DFT results

Formula, Symmetry, Case, Method, Result
trigonal TiNb3C2P2, No. 156, -, PBEsol, intrinsic resistivity at 300 K 15.1 μΩ·cm
Zn5Cu4, I4/mmm, at 8 GPa, r²SCAN+D3(BJ), volume per atom 11.7 Å3/atom